The (111) surface of Ba2MgH6 (Fm-3m) (13.8 Å thick) was studied in rev-vdW-DF2, where its electron affinity equals 1.54 eV.

Al3As2Sb (Pmn21) was studied in sX-LDA, where its calculated smallest direct gap equals 1.033 eV and its hole mass (harmonic mean over directions) equals 0.334 m_e.

The (110) surface of VB (I41/amd) (4.2 Å thick) was studied in r2SCAN, where its mean distance to the nearest neighbour equals 1.956 Å, its distance between the film's outermost nuclei equals 3.043 Å and its shortest distance between two atoms equals 1.749 Å.

A Nb substitutional on U in U3As4 (I-43d) (1 out of 12) was studied in PBEsol, where its substitution energy equals 0.89 eV.

Within sX-LDA, a sheet of Al2Si2P3Br3 (P31m) (4 layers) is found to have a calculated band gap of 2.36 eV.

The (11-20) surface of TiCu2Al4 (R3m) (5.6 Å thick) was studied in PBEsol, where its density of states within about 0.2 eV of the Fermi level equals 0.543 states/eV per atom.

Within SOGGA, a neutral Ru-site vacancy in Hf2RuSi2 (C2/m) (30 atoms per supercell) is found to have a density of states within about 0.4 eV of the Fermi level of 0.506 states/eV per atom.

The (010) surface of Cd4ZnSe2Te3 (Imm2) (8.8 Å thick) was studied in optB88-vdW, where its ionization energy equals 5.50 eV.

Nb substituting for Ti (13-fold site) in Ti9In3O2 (P-3m1) (1 in 18) was studied in vdW-DF-C09, where its density of states within about 0.4 eV of the Fermi level equals 0.963 states/eV per atom.

Within LDA, a S substitutional on Se (next to 2 Ca and 4 La) in CaLa3Se4 (Cmmm) (1 out of 16) is found to have a density of states within about 0.4 eV of the Fermi level of 0.449 states/eV per atom.

Within r2SCAN+SOC, LaAu2ZnGa2 (P-3m1) is found to have a volume of 19.9 Å³/atom.

Within rev-vdW-DF2, a two-dimensional crystal of NbS2H (R3m) (2L) is found to have a calculated band gap of 1.84 eV.

Within r2SCAN+rVV10, the (110) surface of YLuS3 (Cmcm) (7.1 Å thick) is found to have an ionization energy of 5.67 eV.

A neutral Ir-on-Ge antisite in CuIrGeS4 (Imma) (28-atom cell, from the pure elements) was studied in r2SCAN, where its formation energy equals 0.13 eV.

Within PBEsol, a neutral Mn-on-Mg antisite defect (next to 10 Mg and 2 Mn) in Mg14MnBi (P-6m2) (32 atoms per supercell) is found to have a density of states within about 0.4 eV of the Fermi level of 0.510 states/eV per atom, a spin polarisation near the Fermi level of -24.86 % and a largest spin moment on one atom of 3.800 μB.

A Ta substitutional on Ti (3-fold site) in Ti8C5 (R-3m) (1 out of 16) was studied in HSE06, where its density of states within about 0.4 eV of the Fermi level equals 0.306 states/eV per atom.

Within HSE06, the (110) surface of BaMgH4 (Cmcm) (7.9 Å thick) is found to have an electron affinity of 0.84 eV.

ScBi3S6 (R-3) was studied in HSE06, where its lattice constant a equals 11.92 Å and its lattice constant c equals 12.93 Å.

Within HSE06, a Tl substitutional on Al (12-fold site) in ScMn4Al8 (C2/m) (1 out of 16) is found to have a substitution energy of 2.32 eV.

Within r2SCAN+D4+SOC, the (10-10) surface of CsIBr2 (R-3m) (11.1 Å thick) is found to have an ionization energy of 5.85 eV.

Within r2SCAN, a neutral V vacancy in V2Mo2Al3 (R-3m) (28-atom cell, from the pure elements) is found to have a formation energy of 2.09 eV.

A two-dimensional crystal of GeBiSbTe4 was studied in PBEsol, where its electron affinity equals 4.17 eV.

Within r2SCAN, Sc6S5 (C2/m) is found to have a formation energy of -1.97 eV/atom.

Within HSE06, a Pb substitutional on In (next to 6 Pd) in Y2PtPd3In2 (P3m1) (1 out of 8) is found to have a density of states within about 0.4 eV of the Fermi level of 0.452 states/eV per atom.

Within MS1, a Cl substitutional on Te in ScSbTe (I4/mmm) (1 out of 10) (remark: doubtful) is found to have a substitution energy of -0.86 eV.

Within r2SCAN+SOC, ZrNb3C3 (R3m) is found to have a density of states within about 0.2 eV of the Fermi level of 0.645 states/eV per atom.

The (11-20) surface of InAl2NAs2 (P3m1) (9.6 Å thick) was studied in TASK, where its ionization energy equals 5.44 eV.

The (110) surface of HfTa3Si2 (Fmm2) (8.8 Å thick) was studied in HSE06, where its work function equals 3.89 eV.

Within r2SCAN, a Co substitutional on Cu in β-CuCNS (P63mc) (1 out of 8) is found to have a net spin moment of the cell of 2 μB and a largest spin moment on one atom of 1.685 μB.

Ru3RhPt (P3m1) was studied in HSE06, where its formation energy equals 0.04 eV/atom.

A neutral Rh-on-Sb antisite defect in Zr6RhSb2 (P31m) (27 atoms per supercell, pure elements as reference) was studied in PET-OMAD-S (machine-learned potential), where its formation energy equals 1.62 eV.

A thin film exposing the (001) face of NaSbS2 (approximately 11 Å thick, with Tl on the outermost Na sites) was studied in HSEsol, where its ionization energy equals 4.45 eV.